First-principles data

## Al3AsGa2P4 [R3m], (11-20) surface, 3.9 Å thin film
PET-OMat-S (machine-learned potential) results
surface energy: 0.62 J/m2

## Al3AsPSb [P3m1], substitutional Sn on the P site, site fraction 1/4
PET-OMat-S+D3(BJ) (machine-learned potential) results
substitution energy: 1.97 eV

## Ti3Sn [Cmcm], (001) surface, 9.5 Å film
PW91 results
density of states within about 0.2 eV of the Fermi level: 1.413 states/eV per atom

## LiO3Sb [R-3], (11-20) surface, 7.8 Å thin film
r²SCAN+D3(BJ) results
ionization energy: 7.66 eV

## HgTe [P3221], Sb substituting for Te, under +2.25% of biaxial strain in the (0001) plane, 8.33% Sb
DFT-PBEsol results
lattice constant a: 4.613 Å
lattice constant c: 9.895 Å
mean distance from the doped site to its 2 nearest neighbours: 2.711 Å
change in volume per atom: -0.608 %

## C5Ta4Zr [I4/m], substitutional N on the C site (next to 4 Ta and 2 Zr), site fraction 1/15
DFT-PBE results
density of states within about 0.4 eV of the Fermi level: 0.289 states/eV per atom

## delta′-Ti2N [I41/amd], (100) surface, 10.3 Å film
PW91 results
work function: 2.71 eV

## BrIn2P [Pmn2_1]
PET-OMat-S+D3(BJ) (machine-learned potential) results
shear modulus (Hill average): 11.30 GPa
Young's modulus (Hill average): 27.52 GPa
Poisson's ratio (Hill average): 0.218

## orthorhombic GeRh, (001) surface, 12.9 Å thin film
DFT-PBE results
work function: 4.45 eV

## spinel O4Rh2Zn
DFT-PBE results
formation energy: -0.95 eV/atom

## Co2Fe2Mn [Immm]
DFT-PBEsol results
remark: doubtful
density of states within about 0.2 eV of the Fermi level: 1.372 states/eV per atom
spin polarisation near the Fermi level: -15.26 %
largest spin moment on one atom: 1.709 μB

## HgSe [P3_221], (10-10) surface, 8.7 Å thin film
HSE06@PBE results
ionization energy: 6.16 eV
lab value: HgSe (F-43m): ionisation energy 5.8 eV (photoelectric threshold)

## ScAlO3 [R3c], (11-20) surface, 10.1 Å film
DFT-r2SCAN results
electron affinity: 2.49 eV

## GaIn3Se4 [P3m1], neutral Ga-site vacancy, cell size N_atoms = 32
PBE+D4+U results
remark: doubtful
net spin moment of the cell: 0.334 μB
largest spin moment on one atom: 0.030 μB

## HgSr [Pm-3m], substitutional In on the Hg site, site fraction 1/16
r²SCAN+D3(BJ)-ATM results
substitution energy: 0.09 eV

## GaSb, (110) surface, 8.8 Å thin film
DFT-PBE results
surface energy: 0.44 J/m2

## CGe2Si3 [I-4m2]
DFT-PBE results
remark: doubtful
density of states within about 0.2 eV of the Fermi level: 0.077 states/eV per atom

## 3C-SiC [F-43m], neutral Li interstitial, 32-atom cell
DFT-PBEsol results
remark: doubtful: the moment doesn't fit the electron count, so bands are partly filled on this k-mesh
net spin moment of the cell: 0.779 μB
largest spin moment on one atom: 0.006 μB

## Se7TeW4, 2D sheet
DFT-PBE results
remark: doubtful: it includes the strain energy of another functional's geometry
formation energy: -0.49 eV/atom

## AlAsBN [R3m]
DFT (LDA) results
calculated band gap: 0.21 eV

## bct Sn [I4/mmm], substitutional Pb dopant, 12.5% Pb-doped
r²SCAN+rVV10 results
density of states within about 0.4 eV of the Fermi level: 0.520 states/eV per atom

## MoSTe [P-3m1], substitutional Br on the S site, site fraction 1/8
PBE+D3(BJ) results
remark: doubtful
net spin moment of the cell: 0.172 μB
largest spin moment on one atom: 0.042 μB

## Ge2Si3Sn [P3m1]
revTPSS results
remark: doubtful: the gap is so narrow that the bands may be inverted
mean electron effective mass: 0.29 m_e

## Ba5Cs4Na3 [Amm2]
DFT-PBEsol results
volume: 59.6 Å³/atom

## Mg5ZnO6 [C2/m], (100) surface, 9.0 Å film
DFT-PBE results
electron affinity: 2.84 eV

## corundum-type In2O3, (0001) surface, 7.3 Å thin film
rVV10 results
remark: doubtful: it includes the strain energy of another functional's geometry
surface energy: 1.42 J/m2

## AlC2Nb4Ti [P-6m2], (11-20) surface, 7.7 Å thin film
DFT-PBEsol results
density of states within about 0.2 eV of the Fermi level: 0.771 states/eV per atom

## GeSi5 [Imm2], (100) surface, hydrogen-terminated film, 7.8 Å thick
DFT-HSE06 results
calculated band gap: 1.92 eV

## ilmenite-type ZnGeO3 [R-3], In substituting for Zn, 1 in 8
PET-OMat-S+D3(BJ) (machine-learned potential) results
substitution energy: 0.50 eV

## CdLi4P4Zn3 [P-43m]
DFT-PBE results
volume: 16.7 Å³/atom

## MoO6W [P4cc], substitutional vanadium on the W site, site fraction 1/4
DFT-PBEsol results
lattice constant a: 5.241 Å
lattice constant c: 7.988 Å
mean distance from the doped site to its 5 nearest neighbours: 1.828 Å
change in volume per atom: 2.213 %

## AlInN6Sc4 [C2/m]
DFT-r2SCAN results
bulk modulus: 213 GPa